Si(110) surface with all other surface sites capped by H, reaction SiCl4(g) → SiCl3* + Cl* (dissociative adsorption) at two bonded surface atoms (bare Si and bare Si), in-plane supercell area 1.25 nm² by HSE06-D3(BJ)//r²SCAN+rVV10 with a CCSD(T) cluster correction (remark: r2SCAN+rVV10 missed its lab check on barriers) → activation barrier (from the adsorbed state) 0.48 eV, transition-state energy (relative to the separated reactants) 0.05 eV, reverse barrier 2.40 eV, overall barrier (largest rise from any state to a later one) 0.48 eV
PO(OMe)3 adsorbed on hydroxylated α-Al2O3(0001), with 15.3 bridging OH per nm², coverage 0.73 × 10¹⁴ cm⁻², molecular state by RPBE-D3//r²SCAN+rVV10 (remark: not checked against measurements) → adsorption energy (negative if bound) -0.82 eV
wurtzite AlN (P6_3mc), V_N–Mg_Al pair, defect charge of +2 by r2SCAN (remark: such values missed their lab check) → initial-state N 1s binding-energy shift from the perfect crystal (mean over 2 atoms 2.4 Å from the defect's centre, the lower in value of 2 sorts there) 0.21 eV, initial-state N 1s binding-energy shift from the perfect crystal (one atom 2.4 Å from the defect's centre, the higher in value of 2 sorts there) 0.44 eV, initial-state N 1s binding-energy shift from the perfect crystal (one atom 2.9 Å from the defect's centre) 1.09 eV, initial-state N 1s binding-energy shift from the perfect crystal (mean over 2 atoms 3.3 Å from the defect's centre) 1.38 eV, initial-state N 1s binding-energy shift from the perfect crystal (mean over 2 atoms 4.0 Å from the defect's centre) 1.31 eV, initial-state N 1s binding-energy shift from the perfect crystal (one atom 5.2 Å from the defect's centre) 1.59 eV
near-interface trivalent germanium (two Ge back bonds, one O back bond), GeO2 on Ge(001), 0.9 Å into the Ge from interface 1, total charge -1, reaction: Ge-H + H in a bond of the channel → bare Ge + H2 by HISS (remark: one path at one site in one model; the bonds that change differ from those named; not checked against measurements) → energy of the initial state relative to the neutral dangling bond alone, H2 in the gas and an electron at the conduction edge of Ge 0.23 eV, energy of the transition state relative to the neutral dangling bond alone, H2 in the gas and an electron at the conduction edge of Ge 1.27 eV, energy of the final state relative to the neutral dangling bond alone, H2 in the gas and an electron at the conduction edge of Ge -0.06 eV